## Ti2B2C in P63/mmc
DFT-r2SCAN results
shear modulus: 233.8 GPa
modulus of elasticity in tension: 537 GPa

## CaF2-type CoSi₂
DFT-PBE results
shear modulus: 68 GPa
modulus of elasticity in tension: 181 GPa
observed: Young's modulus 160 GPa

## Nd3Re2B10 in P2/m
DFT-PBE results
V/N: 11.6 Å^3/atom

## ordered Rb₀.₅Na₀.₅InTe₂ in R-3m, rhombohedral
DFT-HSE06 results
calculated E_g: 0.75 eV

## Li2CoGeO4 in Pc
DFT-PBE results
magnetic moment: 0.00 Bohr magnetons per atom

## Na2PtH4 in I4/mmm
DD-RSH-CAM with spin-orbit coupling results
calculated E_g^dir − E_g (DD-RSH-CAM): 0.00 eV

## half-Heusler SnPtTi
r2SCAN+rVV10 results
density: 10.23 g/cm^3
energy above the convex hull of competing phases: -244 meV atom⁻¹
E_coh: 5.77 eV per atom

## CrGa₂FeO₆ in Pc, monoclinic
r2SCAN+U results
calculated E_g: 2.49 eV

## P2OSF4 in Cmc21
r2SCAN+D4 results
calculated E_g: 4.92 eV

## CuKO in Cmcm, orthorhombic
DFT-HSE06 results
calculated smallest direct gap: 2.39 eV

## Zn₂Mn₂RbAs₃ in Pmna, orthorhombic
r2SCAN+rVV10 results
calculated smallest direct gap: 0.82 eV

## CsZn₂BO₃F₂ in R32, rhombohedral
r2SCAN+rVV10 results
density: 4.04 g/cm^3
energy above the convex hull of competing phases: 43 meV atom⁻¹
E_coh: 4.70 eV per atom

## AgYS₂ in I4₁md, tetragonal
DFT-HSE06 results
enthalpy of formation: -1.51 eV per atom

## Ir₃Fe in Cmmm, orthorhombic
r2SCAN with spin-orbit coupling in second variation results
μ_orb of the most magnetic atom (r2SCAN): 0.061 μ_B

## ZnCa₂P₂ in Cmc2₁, orthorhombic
LAK results
V/N: 22.4 Å^3/atom

## FeCo3NiAl3 in R-3m
DFT-r2SCAN results
enthalpy of formation: -0.48 eV per atom